| formula | case | functional | remark | result |
|---|---|---|---|---|
| AlN(0001) with co-adsorbed H on surrounding sites | reaction NH3(g) + C2H5* → NH2* + C2H6(g) (exchange with a surface group; the molecule's H atom bonds to the surface group's C atom, and the rest of the molecule stays on the surface) at a surface Al atom, H on three top atoms in four, a neighbouring Al bears H, 1.00 nm² cell | RPBE//r²SCAN+rVV10 | not checked against measurements | E_ads of the unreacted molecule (negative = bound) -1.79 eV; ΔE_rxn from the separated reactants to the separated products -1.65 eV; reaction energy from separated reactants to adsorbed products, before desorption -1.60 eV; product desorption energy -0.05 eV |
| ZnF2(110) | ligand transfer F* + HCOOH → HCOO* + HF, which hands HCOO to a top Zn atom (originally bonded to 5 F), 1.65 nm² cell | ωB97M-V//r²SCAN+rVV10 | r2SCAN+rVV10 missed its lab check on barriers | E(TS) − E(adsorbed state) 0.89 eV; E_TS − E_separated reactants -0.45 eV; reverse reaction barrier with the products still adsorbed 0.35 eV |
| the reaction CH3CH(CH3)OH* → CH3CH(CH3)O* + H* on Ru(0001) precovered with 2.9 tmm per nm² | 1.02 nm² cell, tmm: trimethylenemethane | harmonic transition-state theory on rev-vdW-DF2 | this method missed its lab check on clean surfaces' barriers; may be too fast, as any rise to the separated fragments isn't counted | lg(k_fwd/s⁻¹) at 200 °C 3.2; lg(k_fwd/s⁻¹) at 300 °C 4.5; lg(k_fwd/s⁻¹) at 400 °C 5.4; log10(reaction probability per collision from the gas) at 300 °C, site blocking by the layer ignored -8.5 |
| amorphous ternary oxide containing indium and gallium in a mole ratio of 1 to 1 | O atom (bonded to 1 In and 2 Ga; 3.52 Å from the defect) at an O vacancy with one H 3.4 Å away (charge -1; as H on metal; the missing O was bonded to 3 In and 1 Ga; the metals nearest to the vacant site are In at 1.5 Å, In at 2.0 Å, Ga at 2.2 Å, In at 3.3 Å and Ga at 3.6 Å) | DFT-r2SCAN | such values missed their lab check; a learned potential made the glass; metals trap two of the electrons, and in HSE06 such forms are almost never as stable as charge +1 | NQCC C_Q for ¹⁷O 4.57 MHz; asymmetry η_Q of the quadrupole coupling tensor 0.32 |
| silicon atom replacing selenium in a free-standing 1T-ZrSe2 monolayer | - | rev-vdW-DF2 | a shallow level, mostly set by the cell's size; depends on the cell's size; such values missed their lab check | transition level ε(+2/+1) measured from the VBM 0.07 eV; transition level ε(+2/+1) measured down from the CBM 0.39 eV; vacuum-aligned ε(+2/+1) -5.69 eV |
| amorphous indium gallium zinc oxide with an atomic ratio of In:Ga:Zn = 3:2:1 | O atom (bonded to 1 In and 2 Ga; 2.75 Å from the defect) at an O vacancy holding one H (charge +1; as H on metal; the missing O was bonded to 2 In and 2 Ga; nearest metals Ga at 1.8 Å, Ga at 2.1 Å, In at 2.5 Å, In at 2.6 Å and In at 3.6 Å) | HSE06 on r²SCAN geometries | such values missed their lab check; a learned potential made the glass | NQCC C_Q for ¹⁷O 4.24 MHz |
| CuAu-ordered GaAlAs2 | substitutional Sr impurity at the Ga site (Sr_Ga), an ordered alloy | DFT-r2SCAN | - | QTAIM charge of the Sr atom with the defect in the -1 charge state 1.40 e |
| amorphous indium gallium zinc oxide with an atomic ratio of In:Ga:Zn = 10:1:1 | In atom (bonded to 5 O at 2.02 to 2.19 Å), defect-free, quenched sample 6 | HSE06 on r²SCAN geometries | such values missed their lab check, which had only other elements; a learned potential made the glass | ¹¹⁵In quadrupole coupling C_Q (eQV_zz/h) -93 MHz |
| octafluorocyclobutane adsorbed on bare Ni(111) | coverage 1.20 per nm², intact | r²SCAN+rVV10 | - | shortest nonbonded F···Ni distance between adsorbate F and surface Ni 3.00 Å |
| hydroxylated hexagonal La2O3(0001), with 10.0 OH per nm² | O atom (in C5H7O2; bonded to C, and to 2 La of the surface) of reacted acetylacetone (enol) (split into C5H7O2 (on La) and H (on O)), coverage 0.83 per nm² | PBEsol ΔSCF on r²SCAN+rVV10 geometries | its lab check passed, but had no case like this; one of several forms of this termination; the surface is metastable, as it has a lower form; the substrate's O line converged slowly; other products may be lower; a little less sure, as it converged slowly | O 1s binding energy shift relative to the substrate peak 3.01 eV |
| zinc-blende ZnS(110) at 1 ML H2S (one per top Zn), a third of it split into SH and H | Cl atom (in Cl4Hf; bonded to Hf; Cl-Hf 2.34 Å; one of 2 alike) of reacted HfCl4 (turned into Cl4H2HfS (with H2S from the slab, on S and Zn)), coverage 0.82 per nm² | r²SCAN+rVV10 | the surface is metastable, as it has a lower form; other products may be lower | vertical position with respect to the top non-H surface atom prior to adsorption 3.1 Å |
| amorphous indium gallium zinc oxide with an atomic ratio of In:Ga:Zn = 1:2:1 | Ga atom (bonded to 4 O at 1.82 to 1.89 Å) (the 3rd highest in coupling of 3 such), defect-free, quenched sample 6 | DFT-r2SCAN | such values missed their lab check; a learned potential made the glass | ⁷¹Ga C_Q -15.0 MHz; asymmetry η_Q of the quadrupole coupling tensor 0.50 |
| Co substituting for Al at the coincidence interface of Al-terminated θ-CuAl2(001) with Ti(0001) | substituting for Al 1.2 Å from the interface plane, one solute atom per 1.08 nm², matched at 3:15 surface cells, rotated by 15°, Ti strained by 0.1% and -3.6% | DFT-r2SCAN | not checked against measurements; an idealized interface, with no sites tried inside the Ti; the partner has distorted; may depend strongly on the coverage; the host has moments that may be an artifact; the interface was relaxed in a higher electronic state | solute segregation energy, referenced to a substitutional site in bulk CuAl2 (negative values favour segregation) -0.84 eV |
| gaseous B(OH2) | name: aquaboron | r²SCAN-D4//ωB97X-D3(BJ) | not checked against measurements; the neutral has a lower form; this method's vertical and adiabatic electronic energies are in an impossible order, so at least one is poor | adiabatic electron affinity (anion is a weakly bound complex of fragments) 5.62 eV |
| CH2N(CH2)CH2CH2N adsorbed on the Co/Si-terminated CoSi2(110) surface | - | rev-vdW-DF2 | - | shortest C–Co bond length between adsorbate and surface 2.00 Å; shortest N–Co bond length between adsorbate and surface 2.01 Å; shortest C–Si bond length between adsorbate and surface 1.97 Å; shortest N–Si bond length between adsorbate and surface 1.76 Å; length of the longest C-N bond within the adsorbed species 1.48 Å; C-C bond length of the adsorbed species 1.53 Å |
| freestanding (111) film of cubic-phase CeO2 (fluorite, space group Fm-3m) with a thickness of 6 cation layers | 1×2 cell, bare, doped with 2 Y for Ce and 1 O vacancy per 102 Å² cell, dopants in the middle layers | one-shot HSE06 on r²SCAN+rVV10 orbitals and geometries | not checked against measurements; the k-mesh can miss a band edge | IE (higher-E_vac face) 7.17 eV; ionization potential (IP) at the face with the lower vacuum level 7.05 eV |